| formula | space group | case | theory | remark | result |
|---|---|---|---|---|---|
| rhombohedral WBO3 | R-3c | temperature: 300, mass of: W, mass: 52.0 | Boltzmann equation in r2SCAN+U, with W's mass set to 52 | without scattering by spins | r2SCAN+U phonon thermal conductivity in the b direction at room temperature from the Boltzmann transport equation with one element's atomic mass changed 40.95 W/m·K; κ_L along c at room temperature (r2SCAN+U BTE, modified mass for one element) 39.26 W/m·K |
| tetragonal SrV4O9 | P4/n | temperature: 300, mass of: Sr, mass: 24.3 | Boltzmann equation in r2SCAN+U, with Sr's mass set to 24.3 | without scattering by spins | r2SCAN+U phonon thermal conductivity in the b direction at room temperature from the Boltzmann transport equation with one element's atomic mass changed 10.81 W/m·K; κ_L along c at room temperature (r2SCAN+U BTE, modified mass for one element) 3.96 W/m·K |
| rhombohedral AlCr(BO3)2 | R-3 | temperature: 300, mass of: Al, mass: 52.0 | Boltzmann equation in r2SCAN+U, with Al's mass set to 52 | without scattering by spins | r2SCAN+U phonon thermal conductivity in the b direction at room temperature from the Boltzmann transport equation with one element's atomic mass changed 36.13 W/m·K; κ_L along c at room temperature (r2SCAN+U BTE, modified mass for one element) 31.44 W/m·K |
| rhombohedral MgNiO2 | R-3m | temperature: 300, mass of: Mg, mass: 58.7 | Boltzmann equation in r2SCAN+U+rVV10, with Mg's mass set to 58.7 | without scattering by spins | r2SCAN+U phonon thermal conductivity in the b direction at room temperature from the Boltzmann transport equation with one element's atomic mass changed 25.80 W/m·K; κ_L along c at room temperature (r2SCAN+U BTE, modified mass for one element) 28.73 W/m·K |
| trigonal Mg2MnF6 | P-31m | temperature: 300, mass of: Mn, mass: 24.3 | Boltzmann equation in r2SCAN+U, with Mn's mass set to 24.3 | without scattering by spins | r2SCAN+U phonon thermal conductivity in the b direction at room temperature from the Boltzmann transport equation with one element's atomic mass changed 11.06 W/m·K; κ_L along c at room temperature (r2SCAN+U BTE, modified mass for one element) 7.07 W/m·K |
| cubic Mg3NiO4 | Pm-3m | temperature: 300, grain: 20, mass of: Mg, mass: 61.0 | Boltzmann equation in r2SCAN+U, with Mg's mass set to 61 | without scattering by spins | r2SCAN+U phonon thermal conductivity in the b direction at room temperature from the Boltzmann transport equation with one element's atomic mass changed 33.64 W/m·K; κ_L along c at room temperature (r2SCAN+U BTE, modified mass for one element) 33.64 W/m·K; directionally averaged κ_L (300 K, 20 nm grains, r²SCAN+U phonon BTE, one element's mass modified) 7.80 W/m·K |
| γ-dinickel orthosilicate | - | temperature: 300, mass of: Ni, mass: 42.8 | Boltzmann equation in r2SCAN+U, with Ni's mass set to 42.8 | without scattering by spins | r2SCAN+U phonon thermal conductivity in the b direction at room temperature from the Boltzmann transport equation with one element's atomic mass changed 29.52 W/m·K; κ_L along c at room temperature (r2SCAN+U BTE, modified mass for one element) 29.52 W/m·K |
| CuPdO2 | Pmna | temperature: 300, mass of: O, mass: 48.0 | Boltzmann equation in r2SCAN+U, with O's mass set to 48 | without scattering by spins | r2SCAN+U phonon thermal conductivity in the b direction at room temperature from the Boltzmann transport equation with one element's atomic mass changed 37.84 W/m·K; κ_L along c at room temperature (r2SCAN+U BTE, modified mass for one element) 41.08 W/m·K |
| trigonal Mn2HfO6 | P-31m | temperature: 300, mass of: Hf, mass: 91.2 | Boltzmann equation in r2SCAN+U, with Hf's mass set to 91.2 | without scattering by spins | r2SCAN+U phonon thermal conductivity in the b direction at room temperature from the Boltzmann transport equation with one element's atomic mass changed 24.22 W/m·K; κ_L along c at room temperature (r2SCAN+U BTE, modified mass for one element) 20.71 W/m·K |
| rhombohedral MoBO3 | R-3c | temperature: 300, mass of: Mo, mass: 45.0 | Boltzmann equation in r2SCAN+U, with Mo's mass set to 45 | without scattering by spins | r2SCAN+U phonon thermal conductivity in the b direction at room temperature from the Boltzmann transport equation with one element's atomic mass changed 44.71 W/m·K; κ_L along c at room temperature (r2SCAN+U BTE, modified mass for one element) 41.73 W/m·K |
| CsNiO2 | C2/m | temperature: 300, mass of: Cs, mass: 23.0 | Boltzmann equation in r2SCAN+U, with Cs's mass set to 23 | without scattering by spins | r2SCAN+U phonon thermal conductivity in the b direction at room temperature from the Boltzmann transport equation with one element's atomic mass changed 1.11 W/m·K; κ_L along c at room temperature (r2SCAN+U BTE, modified mass for one element) 10.05 W/m·K |
| WO2 | Fm-3m | temperature: 300, mass of: O, mass: 4.0 | Boltzmann equation in r2SCAN+U, with O's mass set to 4 | without scattering by spins | r2SCAN+U phonon thermal conductivity in the b direction at room temperature from the Boltzmann transport equation with one element's atomic mass changed 102.53 W/m·K; κ_L along c at room temperature (r2SCAN+U BTE, modified mass for one element) 102.53 W/m·K |
| orthorhombic ordered W0.5Mo0.5O2 | Cmmm | temperature: 300, mass of: W, mass: 96.0 | Boltzmann equation in r2SCAN+U, with W's mass set to 96 | without scattering by spins | r2SCAN+U phonon thermal conductivity in the b direction at room temperature from the Boltzmann transport equation with one element's atomic mass changed 30.54 W/m·K; κ_L along c at room temperature (r2SCAN+U BTE, modified mass for one element) 66.26 W/m·K |